Computed values

GaAs0.3125P0.6875/Al0.25Ga0.75As on GaAs(001) / HSE06 with spin–orbit coupling / conduction band offset E_c(Al0.25Ga0.75As) − E_c(GaAs0.3125P0.6875): -0.000374 eV / valence band offset E_v(GaAs0.3125P0.6875) − E_v(Al0.25Ga0.75As): -0.0326 eV / calculated band gap of GaAs0.3125P0.6875: 1.66 eV / calculated band gap of Al0.25Ga0.75As: 1.62 eV
BaTiO3/BaSn0.75Ti0.25O3 heterojunction, coherently strained to (001)-oriented SrZr0.25Sn0.75O3 / a dielectric-dependent hybrid with spin–orbit coupling (remark: this method failed a lab check: barrier for electrons) / conduction band offset E_c(BaSn0.75Ti0.25O3) − E_c(BaTiO3): 0.682 eV